{"compound": "Cu1 Mo1 Ti1", "space_group": "P4/nmm", "method": "GGA-PBEsol", "elastic stiffness coefficient c33 [GPa]": 311.1, "elastic stiffness coefficient c44 [GPa]": 81.41, "Drude ħω_p (rms average over x, y and z) [eV]": 4.656, "in-plane Drude plasma frequency [eV]": 4.983, "ωp ∥ c [eV]": 3.922, "orientation-averaged ρλ product [10⁻¹⁶ Ω m²]": 11.03}